First-principles data

Task: estimate the transition-state theory with Eckart tunneling on r2SCAN-D4//ωB97X-D3(BJ) result for the insertion Si(CH₃)₄(g) + SiH₂(g) → CH₃SiH₂Si(CH₃)₂CH₃(g) (remark: the same calculation in ωB97M-V missed its lab check on rates; may be far slower at low pressure).
Answer: log₁₀ of the second-order rate constant (cm³ molecule⁻¹ s⁻¹) in the infinite-pressure limit at 100 °C -16.3, log₁₀ of the second-order rate constant (cm³ molecule⁻¹ s⁻¹) in the infinite-pressure limit at 200 °C -15.7, log₁₀ of the second-order rate constant (cm³ molecule⁻¹ s⁻¹) in the infinite-pressure limit at 300 °C -15.4 and log₁₀ of the second-order rate constant (cm³ molecule⁻¹ s⁻¹) in the infinite-pressure limit at 400 °C -15.1

Task: estimate the transition-state theory with Eckart tunneling on r2SCAN-D4//ωB97X-D3(BJ) result for the gas-phase reaction Ni(dmap)2 + H → Ni(CH₃N(CH₂)CH₂CH(CH₃)O)(dmap) + H₂ (dmap: 1-dimethylamino-2-propoxide) (remark: not checked against measurements; spin-contaminated).
Answer: log₁₀ of the second-order rate constant (cm³ molecule⁻¹ s⁻¹) in the infinite-pressure limit at 100 °C -10.1, log₁₀ of the second-order rate constant (cm³ molecule⁻¹ s⁻¹) in the infinite-pressure limit at 200 °C -10.1, log₁₀ of the second-order rate constant (cm³ molecule⁻¹ s⁻¹) in the infinite-pressure limit at 300 °C -10.2 and log₁₀ of the second-order rate constant (cm³ molecule⁻¹ s⁻¹) in the infinite-pressure limit at 400 °C -10.1

Task: estimate the transition-state theory with Eckart tunneling on r2SCAN-D4//ωB97X-D3(BJ) result for the gas-phase abstraction Ir(MeCp)(cod) + OH → Ir(cyclo[C(CH2)CHCHCHCH])(cod) + H2O (cod: 1,5-cyclooctadiene) (remark: not checked against measurements; overstated, as the saddle lies below the reactants).
Answer: log₁₀ of the second-order rate constant (cm³ molecule⁻¹ s⁻¹) in the infinite-pressure limit at 100 °C -9.3, log₁₀ of the second-order rate constant (cm³ molecule⁻¹ s⁻¹) in the infinite-pressure limit at 200 °C -9.4, log₁₀ of the second-order rate constant (cm³ molecule⁻¹ s⁻¹) in the infinite-pressure limit at 300 °C -9.8 and log₁₀ of the second-order rate constant (cm³ molecule⁻¹ s⁻¹) in the infinite-pressure limit at 400 °C -10.2

Task: estimate the transition-state theory with Eckart tunneling on ωB97M-V//ωB97X-D3(BJ) result for the gas-phase reaction Si(CH3)3(N(CH3)2) + SiCl(OSiH3)3 → SiCl(CH3)3 + Si(OSiH3)3(N(CH3)2) (second reactant: a molecular model of a chloride; surface modeled: silica) (remark: not checked against measurements; part of the path wasn't followed, so the barrier may be higher).
Answer: log₁₀ of the second-order rate constant (cm³ molecule⁻¹ s⁻¹) in the infinite-pressure limit at 100 °C -32.2, log₁₀ of the second-order rate constant (cm³ molecule⁻¹ s⁻¹) in the infinite-pressure limit at 200 °C -29.4, log₁₀ of the second-order rate constant (cm³ molecule⁻¹ s⁻¹) in the infinite-pressure limit at 300 °C -27.5 and log₁₀ of the second-order rate constant (cm³ molecule⁻¹ s⁻¹) in the infinite-pressure limit at 400 °C -26.1

Task: estimate the transition-state theory with Eckart tunneling on ωB97M-V//ωB97X-D3(BJ) result for gas-phase ligand exchange between MoO₂F₂ and Si₂H₆ to form MoH(O)₂F and SiH₃SiH₂F (remark: not checked against measurements).
Answer: log₁₀ of the second-order rate constant (cm³ molecule⁻¹ s⁻¹) in the infinite-pressure limit at 100 °C -24.0, log₁₀ of the second-order rate constant (cm³ molecule⁻¹ s⁻¹) in the infinite-pressure limit at 200 °C -21.9, log₁₀ of the second-order rate constant (cm³ molecule⁻¹ s⁻¹) in the infinite-pressure limit at 300 °C -20.6 and log₁₀ of the second-order rate constant (cm³ molecule⁻¹ s⁻¹) in the infinite-pressure limit at 400 °C -19.6

Task: estimate the transition-state theory with Eckart tunneling on PW6B95-D3(BJ)//ωB97X-D3(BJ) result for the gas-phase reaction HCl + SiH(NH2)3 → H2 + SiCl(NH2)3 (second reactant: a molecular model of a hydride on nitride; surface modeled: silicon nitride) (remark: not checked against measurements).
Answer: log₁₀ of the second-order rate constant (cm³ molecule⁻¹ s⁻¹) in the infinite-pressure limit at 100 °C -25.4, log₁₀ of the second-order rate constant (cm³ molecule⁻¹ s⁻¹) in the infinite-pressure limit at 200 °C -22.9, log₁₀ of the second-order rate constant (cm³ molecule⁻¹ s⁻¹) in the infinite-pressure limit at 300 °C -21.2 and log₁₀ of the second-order rate constant (cm³ molecule⁻¹ s⁻¹) in the infinite-pressure limit at 400 °C -20.0

Q: What does transition-state theory with Eckart tunneling on CCSD(T)//ωB97X-D3(BJ) give for the addition CrO₂Cl₂(g) + H₂O(g) → CrO(OH)₂Cl₂(g) (remark: not checked against measurements; may be far slower at low pressure; its basis overbinds saddles with such heavy atoms, so the barrier is probably too low)?
A: The log₁₀ of the second-order rate constant (cm³ molecule⁻¹ s⁻¹) in the infinite-pressure limit at 100 °C is -34.3, the log₁₀ of the second-order rate constant (cm³ molecule⁻¹ s⁻¹) in the infinite-pressure limit at 200 °C is -30.0, the log₁₀ of the second-order rate constant (cm³ molecule⁻¹ s⁻¹) in the infinite-pressure limit at 300 °C is -27.2 and the log₁₀ of the second-order rate constant (cm³ molecule⁻¹ s⁻¹) in the infinite-pressure limit at 400 °C is -25.1.

Task: estimate the transition-state theory with Eckart tunneling on r2SCAN-D4//ωB97X-D3(BJ) result for the addition OsO₄(g) + CH₄(g) → OsO₂(CH₃O)(OH)(g) (remark: not checked against measurements; may be far slower at low pressure).
Answer: log₁₀ of the second-order rate constant (cm³ molecule⁻¹ s⁻¹) in the infinite-pressure limit at 100 °C -35.3, log₁₀ of the second-order rate constant (cm³ molecule⁻¹ s⁻¹) in the infinite-pressure limit at 200 °C -30.5, log₁₀ of the second-order rate constant (cm³ molecule⁻¹ s⁻¹) in the infinite-pressure limit at 300 °C -27.3 and log₁₀ of the second-order rate constant (cm³ molecule⁻¹ s⁻¹) in the infinite-pressure limit at 400 °C -25.0

Task: estimate the transition-state theory with Eckart tunneling on ωB97M-V//ωB97X-D3(BJ) result for the gas-phase abstraction Mo(PhEt)2 + H → Mo(cyclo[C(CHCH3)CHCHCHCHCH])(PhEt) + H2 (PhEt: ethylbenzene) (remark: not checked against measurements).
Answer: log₁₀ of the second-order rate constant (cm³ molecule⁻¹ s⁻¹) in the infinite-pressure limit at 100 °C -13.7, log₁₀ of the second-order rate constant (cm³ molecule⁻¹ s⁻¹) in the infinite-pressure limit at 200 °C -13.0, log₁₀ of the second-order rate constant (cm³ molecule⁻¹ s⁻¹) in the infinite-pressure limit at 300 °C -12.5 and log₁₀ of the second-order rate constant (cm³ molecule⁻¹ s⁻¹) in the infinite-pressure limit at 400 °C -12.1

Q: What does transition-state theory with Eckart tunneling on r2SCAN-D4//ωB97X-D3(BJ) give for the reaction of MoO₂Br₂ with HCOOH to form MoO₂(HCOO)Br and HBr in the gas phase (remark: the same calculation in ωB97M-V missed its lab check on rates)?
A: The log₁₀ of the second-order rate constant (cm³ molecule⁻¹ s⁻¹) in the infinite-pressure limit at 100 °C is -19.4, the log₁₀ of the second-order rate constant (cm³ molecule⁻¹ s⁻¹) in the infinite-pressure limit at 200 °C is -18.4, the log₁₀ of the second-order rate constant (cm³ molecule⁻¹ s⁻¹) in the infinite-pressure limit at 300 °C is -17.7 and the log₁₀ of the second-order rate constant (cm³ molecule⁻¹ s⁻¹) in the infinite-pressure limit at 400 °C is -17.2.

Q: What does transition-state theory with Eckart tunneling on r2SCAN-D4//ωB97X-D3(BJ) give for TiI₄ + CH₃ → TiI₃ + CH₃I (abstraction, gas phase) (remark: not checked against measurements)?
A: The log₁₀ of the second-order rate constant (cm³ molecule⁻¹ s⁻¹) in the infinite-pressure limit at 100 °C is -18.6, the log₁₀ of the second-order rate constant (cm³ molecule⁻¹ s⁻¹) in the infinite-pressure limit at 200 °C is -17.3, the log₁₀ of the second-order rate constant (cm³ molecule⁻¹ s⁻¹) in the infinite-pressure limit at 300 °C is -16.5 and the log₁₀ of the second-order rate constant (cm³ molecule⁻¹ s⁻¹) in the infinite-pressure limit at 400 °C is -15.9.

Q: What does transition-state theory with Eckart tunneling on PBE0-D3(BJ)//ωB97X-D3(BJ) give for the gas-phase reaction HfCpCl3 + Si(NH2)3 → HfCpCl2 + SiCl(NH2)3 (second reactant: a molecular model of a K centre, which is a threefold Si with an unpaired electron; surface modeled: silicon nitride) (remark: not checked against measurements; another of the model's groups binds in the highest saddle, which may lie too low; a far lower saddle may exist; overstated, as the saddle lies below the reactants; strong spin-orbit coupling is left out)?
A: The log₁₀ of the second-order rate constant (cm³ molecule⁻¹ s⁻¹) in the infinite-pressure limit at 100 °C is -16.6, the log₁₀ of the second-order rate constant (cm³ molecule⁻¹ s⁻¹) in the infinite-pressure limit at 200 °C is -16.7, the log₁₀ of the second-order rate constant (cm³ molecule⁻¹ s⁻¹) in the infinite-pressure limit at 300 °C is -16.8 and the log₁₀ of the second-order rate constant (cm³ molecule⁻¹ s⁻¹) in the infinite-pressure limit at 400 °C is -16.8.